| Formula | Symmetry | Method | Reciprocal of the direction-averaged inverse hole effective mass [m0] | Excess enthalpy over a mechanical mixture of Pmm2 HgZn$_3$Te$_4$ and Pmm2 HgMg$_3$Te$_4$ [meV atom⁻¹] |
|---|---|---|---|---|
| ordered Hg$_{0.25}$Mg$_{0.5}$Zn$_{0.25}$Te | #25 | WC | 0.262 | 7.026 |